First-principles data

| Compound | Symmetry | Theory | Lattice constant a [Å] | Unit-cell edge length c [Å] | Volumetric mass density [g/cm3] | Mean distance to the closest neighbouring atom [Å] |
|---|---|---|---|---|---|---|
| RuCo2Si6 | P-3m1 | LDA | 3.747 | 9.584 | 5.521 | 2.271 |